First-principles data

Task: estimate the r²SCAN result for a neutral Se vacancy (V$_{\mathrm{Se}}$) (site 2 of 5) in CdZn$_5$SSe$_5$ [P3m1, No. 156] (vs. pure elements, 36 atoms/cell).
Answer: formation energy E$_f$ 3.97 eV

Task: estimate the PBEsol result for a neutral Pb antisite on the Y site (Pb$_{\mathrm{Y}}$) (8-fold site) in Y$_5$NiPb$_3$ [P6$_3$/mcm, No. 193] (vs. pure elements, 36 atoms/cell).
Answer: formation energy E$_f$ 1.16 eV

Q: What does MACE-MPA-0 (machine-learned potential) give for a neutral Ti vacancy (V$_{\mathrm{Ti}}$) in MgTiCu$_4$ [F$\bar{4}$3m, No. 216] (vs. pure elements, 24 atoms/cell)?
A: The formation energy E$_f$ is 0.75 eV.

Task: estimate the r2SCAN+rVV10 result for a neutral Ba vacancy (V$_{\mathrm{Ba}}$) in BaSn$_2$F$_5$I [Pmma, No. 51] (vs. pure elements, 36 atoms/cell).
Answer: formation energy E$_f$ 9.55 eV

Q: What does AM05 give for a neutral S vacancy (V$_{\mathrm{S}}$) in Rh$_3$InPbS$_2$ [R$\bar{3}$m, No. 166] (vs. pure elements, 28 atoms/cell) (remark: doubtful: it includes the strain energy of another functional's geometry)?
A: The formation energy E$_f$ is 2.80 eV.

Q: What does mBEEF give for a neutral S-on-Hg antisite in Cd4Hg2S5Te [C222] (24-atom cell, from the pure elements) (remark: doubtful: it includes the strain energy of another functional's geometry)?
A: The formation energy E$_f$ is 2.22 eV.

Task: estimate the PET-OMat-S (machine-learned potential) result for a neutral native Ca interstitial (Ca$_{\mathrm{i}}$) in SrCa$_2$Zn$_2$Si$_2$ [R$\bar{3}$m, No. 166] (vs. pure elements, 28 atoms/cell).
Answer: formation energy E$_f$ 1.51 eV

Task: estimate the OFR2 result for a neutral Ru vacancy (V$_{\mathrm{Ru}}$) in Nb$_2$MoRu [Fm$\bar{3}$m, No. 225] (vs. pure elements, 32 atoms/cell) (remark: doubtful: it includes the strain energy of another functional's geometry).
Answer: formation energy E$_f$ 3.06 eV

Task: estimate the r²SCAN result for a neutral Ta-on-W antisite in Ta2WCN2 [P3m1] (24-atom cell, from the pure elements).
Answer: formation energy E$_f$ -0.96 eV

Q: What does TM give for a neutral S antisite on the Te site (S$_{\mathrm{Te}}$) in Cd$_4$S$_3$Te [Pm, No. 6] (vs. pure elements, 32 atoms/cell) (remark: doubtful: it includes the strain energy of another functional's geometry)?
A: The formation energy E$_f$ is -0.64 eV.

Task: estimate the LDA result for a neutral Ir vacancy (V$_{\mathrm{Ir}}$) in Y$_2$Ir$_3$Zn [R$\bar{3}$m, No. 166] (vs. pure elements, 24 atoms/cell) (remark: doubtful: it includes the strain energy of another functional's geometry).
Answer: formation energy E$_f$ 2.35 eV

Q: What does HSE06 give for a neutral W antisite on the Ge site (W$_{\mathrm{Ge}}$) in WRuGe$_2$ [Fm$\bar{3}$m, No. 225] (vs. pure elements, 32 atoms/cell) (remark: doubtful: it includes the strain energy of another functional's geometry)?
A: The formation energy E$_f$ is -0.56 eV.